DFT results

According to r2SCAN, Cr on Al's site at the superlattice intrinsic stacking fault on (111) in Al3Sc (space group Pm-3m) (with a shift of 1/3[-1-12]) has a Q_Bader(Cr), site nearest the fault plane of -0.22 e, a nearest-neighbour distance of Cr at the site closest to the fault plane of 2.771 Å, a net atomic charge of Cr from Bader analysis, far from the fault of -0.16 e, a shortest interatomic distance to Cr at a site far from the fault of 2.842 Å and a V_rel (far from the fault) of 2.1 Å3.
At the r2SCAN with a full core hole level, an O atom (of a hydroxyl; neighbours Ga at 2.01 Å (which has 5 O), Ga at 2.07 Å (5 O); H at 0.974 Å; 0.97 Å from the defect) at interstitial H (charge +1; as a hydroxyl; nearest metals Ga at 2.5 Å, Ga at 2.6 Å, Ga at 2.6 Å, Ga at 3.2 Å and Ga at 3.3 Å) in amorphous Ga2O3 (1 eV broadening, energy scale calibrated to ZnO's measured peak) (remark: not checked against measurements; a learned potential made the glass) shows a maximum cross-section σ_max of the 1st of 2 O K-edge absorption peaks of 1.85 Mb and an O K-edge XANES peak height (absolute cross section, 2nd of 2 peaks) of 0.66 Mb.
At the r2SCAN level, a Ga atom (bonded to 4 O at 1.78 to 1.91 Å) in amorphous In-Ga-Zn oxide (In:Ga:Zn = 4:2:3) (defect-free, quenched sample 5) (remark: such values missed their lab check; a learned potential made the glass; the sign means little, as η is near 1) shows a ⁷¹Ga quadrupole coupling C_Q (eQV_zz/h) of -23.2 MHz and a quadrupolar asymmetry parameter ηQ of 0.93.
At the harmonic transition-state theory on RPBE//rev-vdW-DF2 level, the decomposition of surface-bound CHCO to surface-bound CHC and oxygen adatom on Co(0001) shows a log10(k1/s⁻¹), forward step, T = 200 °C of -4.3, a log10(k1/s⁻¹), forward step, T = 300 °C of -1.3, a log10(k1/s⁻¹), forward step, T = 400 °C of 0.8 and a log10 kb (s⁻¹ per site, unit coverages) at 300 °C of -2.8.
At the rev-vdW-DF2 level, atomic Cl adsorbed on Al-terminated θ-CuAl2(001) precovered with 9.6 Cl per nm² (1.46 nm² cell) (remark: this method missed its lab check on clean surfaces; the surface itself rearranges; an adsorbed state may be short-lived; the layer has a lower arrangement that the search missed; may include a further rebuilding of the surface) shows a binding energy to the surface (negative if bound) of -3.37 eV and a coverage-induced change in adsorption energy from the clean surface (positive if weaker) of 0.53 eV.
At the transition-state theory with Eckart tunneling on PBE0-D3(BJ)//ωB97X-D3(BJ) level, the gas-phase ligand-exchange reaction SiCl(CH3)3 + AlCl3 → SiCl2(CH3)2 + Al(CH3)Cl2 (remark: not checked against measurements) shows a log₁₀ of the rate coefficient in cm³ molecule⁻¹ s⁻¹ at 100 °C in the high-pressure limit of -32.2, a log₁₀ of the rate coefficient in cm³ molecule⁻¹ s⁻¹ at 200 °C in the high-pressure limit of -28.6, a log₁₀ of the rate coefficient in cm³ molecule⁻¹ s⁻¹ at 300 °C in the high-pressure limit of -26.2 and a log₁₀ of the rate coefficient in cm³ molecule⁻¹ s⁻¹ at 400 °C in the high-pressure limit of -24.6.
At the HSE06 on r2SCAN geometries level, an O atom (bonded to 1 In, 1 Ga and 1 Zn at 1.86 to 2.15 Å) in a-InGaZnO4 (low density, 4.75 g/cc) (defect-free, quenched sample 1) (remark: such values missed their lab check; a learned potential made the glass) shows an oxygen-17 quadrupolar coupling C_Q of -2.27 MHz.
At the optB88-vdW//rev-vdW-DF2 level, CH3Cl* dissociation to CH3* + Cl* on the TiN(100) surface exposing both N and Ti (remark: not checked against measurements) shows a reaction energy with each species adsorbed separately of -1.57 eV.
According to r2SCAN, Cu (space group Fm-3m) (under a constant hydrostatic pressure of 8 GPa, in shear on (111) along [11-2], other stresses relaxed, stress and strain counted from the hydrostatic state) has a shear-induced dilatation at 1.4% shear strain of 0.0 %, a shear-induced dilatation at 3.5% shear strain of 0.0 %, a shear-induced dilatation at 7% shear strain of 0.1 %, a shear-induced dilatation at 10.5% shear strain of 0.1 %, a shear-induced dilatation at 11.4% shear strain of 0.2 % and a shear-induced dilatation at 12.2% shear strain of 0.2 %.
At the RPBE-D3(0) on r2SCAN+rVV10 geometries level, one NH3 molecule on free-standing monolayer h-BN with a triangular nine-atom hole (six B and three N) whose 9 rim atoms each carry one H (remark: r2SCAN+rVV10 missed its lab check on the few such cases measured; partly strain, at r2SCAN+rVV10's lattice constant; only a gas that has settled in a well meets a barrier) shows a saddle-point energy for passage through the sheet, referenced to the gas phase of -0.24 eV.
According to rev-vdW-DF2, solid Ru(cod)(acac)2 (molecular crystal, space group P21/c, 4 formula units per primitive cell) has a mean r(Ru–O) of 2.074 Å, a mean r(Ru–C) of 2.176 Å, a shortest O···H contact between neighbouring molecules of 2.36 Å, a closest approach of hydrogen atoms in different molecules of 2.14 Å and a shortest C···H contact between neighbouring molecules of 2.76 Å.
At the optB88-vdW on rev-vdW-DF2 geometries level, an ordered monolayer of the phosphonic acid C6H7O3P (R-PO(OH)2 → RPO3* + H2, R = phenyl) on bare W(110) (3.54 molecules per nm², 1 per cell) (remark: this kind of calculation missed its lab check; such changes were mostly too negative; noisy by about 0.05 eV) shows a ΔΦ of -1.77 eV.
According to transition-state theory on rev-vdW-DF2//r2SCAN+rVV10, the reaction Hf(MeCp)2Me(OMe) → Hf(MeCp)2(OMe)* + Me* (Hf(MeCp)2Me(OMe) = methoxo(methyl)bis(methylcyclopentadienyl)hafnium) at a full inhibitor layer of acetic acid (bound by AcOH → C2H3O2* + ½ H2; 7.6 per nm²) on bare ruthenium(0001) (1.57 nm² cell, gas at 10 Pa) (remark: not checked against measurements; a surface atom is drawn up, over an unknown barrier; from a constrained structure, not a true saddle; with estimated vibrations) has a log10 k_fwd (k_fwd in s⁻¹, adsorbed reactant) at 250 °C of -42.4.
According to PBEsol on r2SCAN+rVV10 geometries, Y substituting for Zr paired with an O vacancy at the 180° domain wall on (100) in polar orthorhombic (Pca2₁) ZrO2 (with the tetragonal pattern reversed and the polar layers in register, charge +1, defect at (0, 0, 0) and (0.25, -0.25, 0.25) of the non-polar parent's cell, 3-fold O site, one defect per 51 Å² of wall, wall moving with oxygen crossing the cation plane) (remark: not checked against measurements) has a DW migration barrier, defect-free, same wall area of 0.086 eV.
According to RPBE on r2SCAN+rVV10 geometries, a short-circuited CoAl(110)/wurtzite AlN(0001)/CoAl(110) capacitor (8 cation planes thick, CsCl-type CoAl strained to fit the film, abrupt single-domain model) (remark: the same calculation in HSE06 missed its lab check) has a conduction-band offset from the electrode Fermi level (P away from the interface) of 2.14 eV, an electron barrier height for polarization directed toward the interface of 2.65 eV, a hole SBH at the interface on the tail side of the polarization vector of 2.21 eV and a depth of the valence-band maximum below the electrode Fermi level (P toward the interface) of 1.71 eV.
At the HSE06 on r2SCAN+rVV10 geometries level, anatase (TiO2)_8 containing 4 substitutional Si at Ti positions (one quasi-random cell, stress-free) (remark: the same calculation in r2SCAN+rVV10 missed its lab check; these methods wrongly put other TiO2 phases below rutile) shows a relative energy (rutile = 0) of -10.6 meV per formula unit.